Calculations on Ni7Pt5 (C2/m) with r²SCAN yield a plasma energy of 5.19 eV, a r.m.s. Fermi speed of 4.05 ×10⁵ m/s, an interconnect figure of merit ρλ of 9.39 ×10⁻¹⁶ Ω m², a smallest principal plasma frequency of 4.11 eV, a maximum plasma frequency of 6.38 eV and a ρ_0λ along the best axis of 6.16 ×10⁻¹⁶ Ω m². With r²SCAN, we obtain for ZrTaPd14 (P4/mmm) a Ta quadrupolar coupling constant C_Q (absolute value) of 523 MHz and a highest ν_NQR(Ta) of 112 MHz. Calculations on Ca2BN2Cl (R-3m) with r2SCAN shifted to the HSE06 gap yield a refractive index in the long-wavelength limit of 1.84, an ε_∞ of 3.40, a n(589 nm) of 1.88, an optical birefringence (λ → ∞) of 0.147, a birefringence (λ = 589 nm) of 0.165 and an Abbe no. of 32. Calculations on SrYAgS3 (Cmcm) with r²SCAN yield an Ag 4d orbital occupancy per atom of 9.8, a centre of gravity of the occupied Ag 4d states with respect to the top of the valence band of -3.88 eV, an Y 4d orbital occupancy per atom of 1.8, a S 3p orbital occupancy per atom of 5.0 and a centre of gravity of the occupied S 3p states with respect to the top of the valence band of -2.26 eV. With r²SCAN, we obtain for Cs2(NH3)H2 (Cm) a density of states effective mass for electrons of 2.2 m_e, a conduction-band effective DOS at room temperature of 8e+19 per cm³, an energy offset of the second conduction band from the first of 0.51 eV, a m_h* of 1.6 m_e, a DOS effective mass m*_DOS (holes) of 1.7 m_e and an effective density of states in the valence band at room temperature of 5.5e+19 per cm³. Calculations on Cd2B2O5 (P-1) with r²SCAN yield a band gap pressure coefficient of 40.7 meV/GPa, a theoretical volume deformation potential of the band gap a_V of -4.13 eV, a theoretical dE_g^dir/d ln V of -4.24 eV and an incompressibility K of 101 GPa. With r²SCAN, we obtain for Hf3CoRhCuAl3 (P-6) an elastic shear modulus of 84.9 GPa, a modulus of elasticity of 215 GPa, a Poisson's ratio of 0.27, a ρ of 9.67 g/cm3, an incompressibility K of 154 GPa and an A_U of 0.65. Calculations on ScPS (P4/nmm) with r²SCAN yield an ε″ (interband, 3 eV) of 11 and an ε″ (interband, 5 eV) of 9.9. With r²SCAN, we obtain for Ra2AcSbO6 (R-3) a Sb quadrupolar coupling constant C_Q (absolute value) of 0.602 MHz, a highest ν_NQR(Sb) of 0.181 MHz, a V_zz at the O nucleus of 6.08 ×10²¹ V/m², a η of the EFG at O of 0.09, an O quadrupolar coupling constant C_Q (absolute value) of 3.77 MHz and a highest ν_NQR(O) of 1.13 MHz. Calculations on HfCu4Ag (F-43m) with r²SCAN yield a V_zz at the Hf nucleus of 0.00 ×10²¹ V/m², a V_zz at the Cu nucleus of -5.38 ×10²¹ V/m², a η of the EFG at Cu of 0.00, a Cu quadrupolar coupling constant C_Q (absolute value) of 28.6 MHz, a highest ν_NQR(Cu) of 14.3 MHz and a V_zz at the Ag nucleus of 0.00 ×10²¹ V/m². Calculations on Li2SrZnF6 (R3) with r2SCAN shifted to the HSE06 gap yield a photon energy hν at the 1 per micron onset of direct absorption of 8.50 eV, a theoretical offset of the absorption onset above the band gap of 0.64 eV, a photon energy hν at the 10 per micron onset of direct absorption of 8.98 eV, a linear absorption coefficient (direct transitions, 589 nm) of 0.00 per μm and a η_max of an ideal 0.5 μm thick solar cell (direct transitions only) of 0.0 %. Calculations on CaHgF6 (R-3) with r2SCAN shifted to the HSE06 gap yield an index of refraction at 589 nm for light polarized perpendicular to the c-axis of 1.89 and a n (E ∥ c, λ = 589 nm) of 1.96. With r²SCAN, we obtain for Hf2Fe5GaB2 (Pbam) a maximum spin moment within an atomic sphere of 1.89 μ_B, an average spin splitting in the highest 1 eV of occupied states of 0.029 eV, an average spin splitting in the lowest 1 eV of unoccupied states of 0.030 eV and a maximum spin polarisation of the current of 18 %. Calculations on Pt5Al2Si (Pbam) with r²SCAN yield a Pt 5d orbital occupancy per atom of 9.0, an E_F-referenced center of mass of the occupied Pt 5d partial DOS of -4.27 eV, an Al 3p orbital occupancy per atom of 2.2, an E_F-referenced center of mass of the occupied Al 3p partial DOS of -5.22 eV, a Si 3p orbital occupancy per atom of 2.7 and an E_F-referenced center of mass of the occupied Si 3p partial DOS of -5.89 eV. Calculations on the 121Sb Mössbauer spectrum of Sr2Pd3AgSb4 (P-4m2) with r²SCAN yield a mean isomer shift δ with respect to InSb of 0.14 mm/s. Calculations on HgRuF5 (C2/c) with r2SCAN+rVV10 yield an effective hole mass along a direction tilted 21° from the normal to the b–c plane of 1.9 m_e and a hole effective mass along a direction 16° from [10−1] of 40 m_e. With r²SCAN, we obtain for NiPt (P4/nmm) a volume of 13 Å^3/atom. Calculations on Mg6NiIn2 (P-62m) with r²SCAN yield a bulk modulus B_0 of 49 GPa. With r²SCAN, we obtain for CoPtZnGa (F-43m) a Ga 4s orbital occupancy per atom of 1.3, an E_F-referenced center of mass of the occupied Ga 4s partial DOS of -7.77 eV, a Ga 4p orbital occupancy per atom of 2.8 and an E_F-referenced center of mass of the occupied Ga 4p partial DOS of -4.35 eV. Calculations on CaHf2ZrN4 (Imma) with r²SCAN yield a perceptual lightness L* of 75, a color coordinate a* of 13, a CIE 1976 b* coordinate of 69 and a CIELAB chroma C* of 71. Calculations on K3CaHg2F9 (P-3m1) with r²SCAN yield an E(VB) − E(VB−1) of 0.00 eV. With r²SCAN, we obtain for Pt2ZrGa (P63/mmc) a perceptual lightness L* of 68, a color coordinate a* of 3, a CIE 1976 b* coordinate of -13 and a CIELAB chroma C* of 13. Calculations on Sc2Au3 (I4/mmm) with r²SCAN yield a formation energy from the elements of -0.9 eV per atom. Calculations on NpB12 (Fm-3m) with r²SCAN yield an ε″ (interband, 3 eV) of 17 and an ε″ (interband, 5 eV) of 6.2.